{"formula": "In-Zn-O in the amorphous phase (In:Zn at. ratio 1:1)", "case": "In atom (bonded to 5 O; 3.21 Å from the defect) at interstitial H (charge -1; as H on metal; nearest metals Zn at 1.6 Å, In at 1.9 Å, Zn at 2.2 Å, In at 3.2 Å and In at 3.2 Å)", "xc": "r2SCAN meta-GGA", "remark": "not checked against measurements; a learned potential made the glass; usually not the lowest form at this charge; without the cell's charged background, about 0.2 eV higher per unit of positive charge; with the core hole its sign may differ", "In 1s BE shift (initial state only) vs. mean In BE of the defect-free film [eV]": 0.18, "initial-state ΔBE(In 1s) vs. the same atom without the defect [eV]": 0.04}
{"formula": "diamond cubic silicon", "case": "Se_{Si}–Te_{Si}, net spin 0 μB at charge +2 and 1 μB at charge +1", "xc": "HSE06 hybrid DFT", "remark": "such energies were too low in their lab check", "E_em^vert (e⁻ capture, initial q = +2) [eV]": 0.34, "vertical defect-to-conduction-band transition energy, initial charge +1 [eV]": 0.41, "vertical transition energy for radiative hole capture, initial charge state +1 [eV]": 0.73, "E_opt (vertical), hole photoionization to the valence band from charge +2 [eV]": 0.80}